Computed values

r2SCAN-D4//ωB97X-D3(BJ) gives the vapor-phase ligand metathesis of NbF₅ with SiH₂Cl₂ giving NbClF₄ and SiH₂ClF (remark: not checked against measurements) a ΔH_rxn at 298 K of -16.3 kJ/mol.

r2SCAN-D4//ωB97X-D3(BJ) predicts that the gas-phase ligand exchange RhCl(CO)2 + AlH3 → RhH(CO)2 + AlH2Cl (remark: not checked against measurements) has a ΔH_rxn at 298 K of -71.1 kJ/mol.